Simulation summary

crystal  case  theory  remark  difference in gas-referenced transition-state energy between the covered and clean surfaces (covered − clean) [eV]
MoOCl<sub>4</sub>(ads) → MoOCl<sub>3</sub>(ads) + Cl(ads) on Mo(110) at a NH precoverage of 10.7 nm⁻²  1.12 nm² cell  optB88-vdW//rev-vdW-DF2  the same calculation in rev-vdW-DF2 missed its lab check on clean surfaces' barriers; the layer rearranges into a higher form than its reference, and a lower one may exist; the clean surface's value is doubtful  2.81